Simulation summary

MS2 predicts that the ordered GeS₀.₅Te₀.₅(010) surface [Cm] (slab thickness = 4.0 Å) (remark: doubtful: it includes the strain energy of another functional's geometry) has a surface energy σ of 0.24 J/m^2.